DFT results

* silicon-doped tetragonal-phase Hf0.5Zr0.5O2 (P42/nmc), doping level 6.25% of cation sites, in-plane cell vectors of the polar phase's (111) plane scaled by +3% biaxial strain, own orientation of lowest energy, one special quasi-random Hf15Zr15Si2O64 cell: r²SCAN+rVV10 (remark: the tetragonal cell is distorted, and is tetragonal only on average) Si effective coordination number 4.0, d_mean(Si), bond length 1.663 Å, Hf effective coordination number 6.1, d_mean(Hf), bond length 2.115 Å, Zr effective coordination number 6.6, d_mean(Zr), bond length 2.152 Å
* silicon-doped tetragonal-phase HfO2 (P42/nmc), doping level 6.25% of cation sites, in-plane cell vectors of the polar phase's (111) plane scaled by +2% biaxial strain, own orientation of lowest energy, one special quasi-random Hf30Si2O64 cell: r²SCAN+rVV10 (remark: the tetragonal cell is distorted, and is tetragonal only on average) Si effective coordination number 4.0, d_mean(Si), bond length 1.666 Å, Hf effective coordination number 6.4, d_mean(Hf), bond length 2.122 Å, O effective coordination number 3.0, d_mean(O), bond length 2.064 Å